aqueous reaction H15FSi10 (SMILES F[SiH]1[SiH]2[SiH2][SiH]3[SiH2][SiH]([SiH2]2)[SiH2][SiH]1[SiH2]3) + NH2OH → H18FNOSi10 (SMILES NO[SiH](F)[SiH]1[SiH2][SiH]2[SiH2][SiH2][SiH2][SiH]([SiH2]2)[SiH2]1), 1 molar in pure water, molecules treated as undissociated, explicit solvent omitted / LC-ωPBE-D3(BJ)/SMD//B3LYP-D4 (remark: checked against only a few measurements) / free energy of reaction ΔGr (T = 25 °C) -40.6 kJ mol⁻¹
hexagonal La2O3 (space group P-3m1), N on O's site next to Zr on La's site, charge +1, spin 1/2, on the O site with 6 La at a mean 2.73 Å, about C1 symmetry, nucleus: Zr with 5 O at 2.05 to 2.22 Å and 1 N at 2.34 Å, part of the defect, 2.34 Å from the atom with the most spin / HSE06 hybrid DFT (remark: this charge is never the stable one) / quadrupolar coupling constant of ⁹¹Zr -48.4 MHz / asymmetry parameter of the electric-field-gradient (EFG) tensor 0.45 / local spin population from Voronoi analysis -0.014 electrons / integrated s spin density inside the atomic PAW sphere -0.003 electrons / d-orbital spin population in the atom's PAW sphere -0.010 electrons
the reaction SiH2I2* → SiH2I* + I* on Si-terminated IrSi(011) (axes b < a < c) precovered with 8.9 Cl per nm², 1.57 nm² cell / harmonic transition-state theory on r²SCAN+rVV10//rev-vdW-DF2 (remark: the same calculation in rev-vdW-DF2 missed its lab check on clean surfaces' barriers; any barrier to entering the layer is left out; DFT didn't follow the whole path) / log10 of the reactive sticking coefficient at 300 °C, neglecting site blocking by the layer -6.5
GeSe2 glass, reaction Se-Se + HBr → Se-Br + H-Se of one molecule with one Se-Se bond, at one 2.34 Å bond picked as typical, with the attacked Se bonded to 1 Se and 1 Ge, and the leaving Se to 1 Se and 1 Ge at an angle of 102° to the bond, at the transition state / r²SCAN+rVV10 (remark: a learned potential made the glass; the highest of 2 saddles; the attacked bond doesn't fully break) / imag. freq. (rest of host fixed) 646 cm^-1 / Se(attacked)–Se(leaving) distance 2.36 Å / distance between the attacked Se and the Br of the molecule 3.74 Å / distance d(Br–H) between the molecule's Br and the H being transferred 2.31 Å / Se(leaving)–H(transferred) distance 1.51 Å
thermal ALD of Pt on Pt(111) from Pt(CH2CHCH2)2, then O3, then H2, doses: 10 Pa for 2 s then 100 Pa for 10 s then 100 Pa for 10 s, with 5 s purges / a mean-field microkinetic model on r²SCAN+rVV10//rev-vdW-DF2 (worse than guessing on published processes) (remark: this model missed its lab check; the precursor already loosens a ligand as it lands; the model has no sink for the precursor's carbon, so any that stays limits growth; self-limited growth; growth that counts as self-limited may still rise with the dose) / net Pt GPC at 300 °C 16 atoms/nm² / net Pt GPC at 400 °C 7.5 atoms/nm²
layered hexagonal phase of AlN containing gallium at 4.17% and gadolinium at 4.17% of the cation sites, constrained to stay flat, zero stress, one Al44Ga2Gd2N48 special quasirandom structure (SQS) / HSE06 on r²SCAN+rVV10 geometries (remark: this method missed its lab check; 4f levels left out) / calculated VBM–CBM gap (counting any defect levels) 4.19 eV
clean (101) face of TiO2 in the anatase structure, C atom (bonded to 2 H, C and Ga; one of 3 alike) of intact adsorbed GaEt3, 0.86 nm⁻² coverage / PBEsol ΔSCF on r²SCAN+rVV10 geometries (remark: its lab check passed, but had no case like this) / BE(C 1s) relative to E_vac of the surface prior to adsorption (single-line experimental calibration) 288.55 eV
an SnS-type monolayer of SnGeSSe (Ge and Se above, Sn and S below), uniform polarization reversal at fixed lattice / r2SCAN meta-GGA (remark: not checked against measurements) / polarization switching barrier 356.66 meV per 4-atom cell
CH3NH2 adsorbed on Al/Ru-terminated RuAl(110) / RPBE//rev-vdW-DF2 (remark: the same calculation in rev-vdW-DF2 missed its lab check on binding energies) / harmonic free energy of adsorption at 10 Pa and 200 °C 0.63 eV / harmonic free energy of adsorption at 10 Pa and 300 °C 0.87 eV / harmonic free energy of adsorption at 10 Pa and 400 °C 1.12 eV
amorphous In-Ga-Zn oxide (In:Ga:Zn = 1:1:2), Ga atom (bonded to 4 O; 3.46 Å from the defect) at an O vacancy holding one H (charge -1; as H on metal; the missing O was bonded to 2 Ga and 1 Zn; nearest metals Ga at 1.5 Å, Ga at 1.7 Å, Zn at 2.1 Å, Zn at 3.2 Å and Zn at 3.4 Å) / HSE06 on r²SCAN geometries (remark: such values missed their lab check; a learned potential made the glass; metals trap two of the electrons, and in HSE06 such forms are almost never as stable as charge +1) / gallium-71 quadrupolar coupling C_Q 11.6 MHz
amorphous gallium-zinc oxide (5:1 Ga:Zn), O atom (neighbours Ga at 1.82 Å (which has 4 O), Zn at 1.95 Å (4 O), Ga at 2.01 Å (4 O); 2.88 Å from the defect) at an O vacancy (charge 0; the missing O was bonded to 3 Ga; nearest metals Ga at 1.5 Å, Ga at 1.5 Å, Ga at 2.0 Å, Ga at 3.2 Å and Zn at 3.3 Å) / HSE06 on r²SCAN geometries (remark: such values missed their lab check; a learned potential made the glass) / ¹⁷O quadrupole coupling constant (C_Q) 4.96 MHz / EFG tensor asymmetry 0.52
sinoite (N2OSi2), pair made of Si-site P and Si-site P, charge +1, spin 1/2, about C1 symmetry, nucleus: N with 1 P at 1.67 Å and 2 Si at 1.75 to 1.76 Å, 1.67 Å from the atom with the most spin / r²SCAN on HSE06 geometries (remark: this charge is never the stable one) / quadrupolar coupling constant CQ for nitrogen-14 -2.75 MHz / local spin population from Voronoi analysis 0.080 electrons
N on O's site near the interface of amorphous Al2O3 on ZnO(11-20), 2.3 angstroms inside the ZnO from interface 1 / HISS (remark: one site in one model; the same calculation in HSE06 missed its lab check) / E(+3/+2) − EV, with EV of ZnO 1.05 eV / E(+2/0) − EV, with EV of ZnO 1.85 eV / E(0/-1) − EV, with EV of ZnO 2.15 eV
H abstraction step Mo(N(CH3)2)4* → Mo(CH3NCH2)(N(CH3)2)3* + H* on molybdenum(110) at a CO precoverage of 9.1 nm⁻², simulation cell of 1.75 nm² in the surface plane / harmonic transition-state theory on r²SCAN+rVV10//rev-vdW-DF2 (remark: the same calculation in rev-vdW-DF2 missed its lab check on clean surfaces' barriers; any barrier to entering the layer is left out; may be too fast, as any rise to the separated fragments isn't counted) / log10 of the reactive sticking coefficient at 300 °C, neglecting site blocking by the layer 0.0
amorphous In-Ga-Zn oxide (In:Ga:Zn = 1:2:1), Zn atom (bonded to 4 O and 1 H; to 6 O without the defect; 2.05 Å from the defect) at an O vacancy holding two H (charge 0; as two H on metals; the missing O was bonded to 2 Ga and 1 Zn; nearest metals Ga at 1.7 Å, Zn at 2.6 Å, Ga at 2.6 Å, Ga at 3.1 Å and Ga at 3.1 Å) / r2SCAN meta-GGA (remark: such values missed their lab check; a learned potential made the glass; includes a lasting rearrangement of the glass) / QCC C_Q for Zn-67 18.6 MHz / EFG tensor asymmetry 0.65
monoclinic HfO2, pair made of Hf-site Zr and Hf-site Y, charge 0, spin 1/2, about C1 symmetry, nucleus: Hf with 7 O at 2.04 to 2.21 Å, 2.14 Å from the atom with the most spin / DD-PBE0 on HSE06 geometries / local spin population from Voronoi analysis -0.014 electrons
GaN, pair made of F at an interstitial site and Ga-site Zn, charge -1, spin 1/2, about Cs symmetry, nucleus: Zn with 3 N at 1.95 to 2.02 Å and 1 F at 1.96 Å, part of the defect, 2.91 Å from the atom with the most spin / PBEsol on HSE06 geometries (remark: the isotropic part lacks core polarization) / isotropic hyperfine coupling constant of ⁶⁷Zn -0.30 MHz / b(⁶⁷Zn) (hyperfine convention A∥ = a + 2b) 0.35 MHz
fluorinated α-Al2O3(0001) slab, 5.1 F nm⁻² terminal and 5.1 F nm⁻² bridging, recoil ejection of AlF2 from the surface, whole-group outward normal kick of AlF2 (shared ligands counted), surface bonds 2 Al-O + 2 F-Al, Al depth 1.61 Å below the highest atom, 1.37 nm² cell at 0 K / r2SCAN meta-GGA / mean length of its Al-O bonds to the surface before the kick 1.75 Å / mean length of its F-Al bonds to the surface before the kick 1.99 Å / mean r(Al-F) in the group before the kick 1.75 Å / net Bader charge on the group before the kick 0.75 e / pre-kick Bader charge of the kicked Al 2.50 e / pre-recoil average Bader net charge of the aluminum atoms bonded to it 2.51 e
SiH(GeH3)2-H cluster modelling SiGe, with its Si-H bond oxidized by H2O2 + HCl in aqueous solution, one-step oxidation by 1 molar preassociated etchant with 3 added explicit waters / ωB97M-V/C-PCM//B3LYP-D4 (remark: this method missed its lab check; probably too high, as this functional overestimates saddles with a long O-O bond) / ΔG‡(25 °C, largest rise from reactants or any earlier minimum) 143.1 kJ mol⁻¹ / lg(k/s⁻¹) per bond from Eyring theory at 25 °C and c(preassociated etchant) = 1 mol/L -12.3
amorphous 3:2:1 indium-gallium-zinc oxide, O atom (neighbours Ga at 2.00 Å (which has 5 O), In at 2.06 Å (6 O), In at 2.11 Å (6 O), In at 2.20 Å (6 O)), quenched sample no. 2, free of defects, convolved with a 1 eV broadening function, energies calibrated on the observed peak of ZnO / r²SCAN with half a core hole (remark: such values missed their lab check; a learned potential made the glass) / E_onset (O K-edge, σ = 0.25 Mb) 532.16 eV / spectral centroid Ec of the oxygen K-edge absorption in the range 528 to 548 eV 538.93 eV / E_peak (O K-edge XAS, peak 1 of 2) 533.6 eV / O K-edge NEXAFS peak energy (2nd peak out of 2) 538.9 eV
amorphous indium-zinc oxide (1:2 In:Zn), Zn atom (bonded to 4 O at 1.92 to 2.03 Å), defect-free, melt-quenched sample 4 / r²SCAN with semicore states (remark: such values missed their lab check; a learned potential made the glass) / QCC C_Q for Zn-67 21.2 MHz
single interstitial Ir atom in a-MgAl2O4, defect charge +1, energetically preferred site of each cell, arithmetic mean over cells / r2SCAN meta-GGA (remark: a learned potential made the glass) / Bader effective charge of Ir, positive for electron loss 0.15 e / N↑ − N↓ 0.0 μB
(001)-oriented SnF4 surface, reaction Sn(NH3)2* + 4 F* → Sn vacancy + SnF4(NH3)2(g) at a top Sn atom (originally bonded to 6 F), lateral cell area of 1.65 nm² / rev-vdW-DF2//r²SCAN+rVV10 (remark: not checked against measurements) / E_des of the etch product 3.73 eV
extra tungsten atom in amorphous hydrogenated silicon carbide (a-SiC:H) with H content of 42%, energetically preferred site of each cell, arithmetic mean over cells / r²SCAN+rVV10 on r²SCAN geometries (remark: not checked against measurements; the glass is a bond-switching model; an electronic state is unsure; inside a band) / ε(2+/+) − Ev -0.12 eV
substitutional Ir at a top-layer Si site of Ni/Si-terminated NiSi(010), lattice constants ordered b < a < c / rev-vdW-DF2 (remark: a host atom moved far off its site) / vertical position of Ir above the clean surface's outermost atoms 0.29 Å / shift of Ir from its lattice site 0.63 Å / closest iridium–silicon contact distance 2.36 Å / closest iridium–nickel contact distance 2.52 Å / AIM atomic charge q_Ir -0.88 e / maximum host-atom displacement 1.21 Å
amorphous 5:1:3 indium-gallium-zinc oxide, O atom (neighbours Ga at 1.83 Å (which has 4 O), In at 2.07 Å (6 O), In at 2.17 Å (4 O), In at 2.37 Å (6 O); 3.84 Å from the defect) at an O vacancy holding one H (charge -1; as H on metal; the missing O was bonded to 2 In and 2 Zn; nearest metals Zn at 1.7 Å, Zn at 2.0 Å, In at 2.3 Å, In at 2.4 Å and Ga at 3.5 Å) / HSE06 ΔSCF on r²SCAN geometries (remark: not checked against measurements; a learned potential made the glass; it may ionize in a larger cell; metals trap two of the electrons, and in HSE06 such forms are almost never as stable as charge +1; without the cell's charged background, about 0.2 eV higher per unit of positive charge) / O 1s core-level binding energy shift relative to the O average in the defect-free film 0.02 eV
reaction Si2H6* + Cl* → SiH3SiH2* + HCl* on Si-terminated tetragonal MoSi2(112) precovered with 8.1 Cl per nm², simulation cell of 1.24 nm² in the surface plane / harmonic transition-state theory on RPBE//rev-vdW-DF2 (remark: the surface itself rearranges; the layer has a lower arrangement that the search missed; the barrier may be too high, as the path starts above the reactants' lowest state; the layer rearranges into a higher form than its reference, and a lower one may exist; may include a further rebuilding of the surface) / log10 of the forward rate coefficient in s⁻¹ per surface site at 200 °C, for unit coverages of the reactants -12.1 / log10 of the forward rate coefficient in s⁻¹ per surface site at 300 °C, for unit coverages of the reactants -7.9 / log10 of the forward rate coefficient in s⁻¹ per surface site at 400 °C, for unit coverages of the reactants -4.9
wurtzite Al0.75Sc0.25N with Mg on 8.33% of the cation sites and Hf on 8.33% of the cation sites, stress-free, one quasi-random Al28Sc12Hf4Mg4N48 cell, lowest unconstrained path found for polarization reversal in 48 formula units / HSE06 on r²SCAN+rVV10 geometries (remark: not checked against measurements) / energy barrier to polarisation reversal, ΔEb 43.3 meV per formula unit
amorphous indium-zinc oxide (2:1 In:Zn), O atom (bonded to 4 In at 2.12 to 2.38 Å), defect-free, melt-quenched sample 4 / LAK on r²SCAN geometries (remark: such values missed their lab check; a learned potential made the glass) / ¹⁷O quadrupole coupling constant (C_Q) -1.81 MHz
β-Ga2O3, Au at an interstitial site / HSE06 hybrid DFT (remark: a lower state may be missing; a further charge may be stable; this method missed its lab check) / most positive stable charge 3 e / lowest stable net charge 0.00 e
gaseous GeMe3(O2CH), name: (formato)trimethylgermane / G0W0@ωB97X-D3(BJ)//ωB97X-D3(BJ) (remark: not checked against measurements) / binding energy of occupied level 12, counted from the highest, with levels of like energy grouped 20.4 eV / binding energy of occupied level 13, counted from the highest, with levels of like energy grouped 22.4 eV / binding energy of occupied level 14, counted from the highest, with levels of like energy grouped 23.4 eV / binding energy of occupied level 15, counted from the highest, with levels of like energy grouped 30.7 eV / binding energy of occupied level 16, counted from the highest, with levels of like energy grouped 33.1 eV
HfZrO4 (space group P21), interstitial Fe, an ordered alloy / HSE06 hybrid DFT (remark: a lower state may be missing; less sure for a partly filled d or f shell; a charge may not be stable; an unsure finite-size correction; the carriers may be the host's own; the host's gap may be too narrow; this method missed its lab check) / ε(5+/4+) − Ev 0.15 eV / Ec − ε(5+/4+) 5.58 eV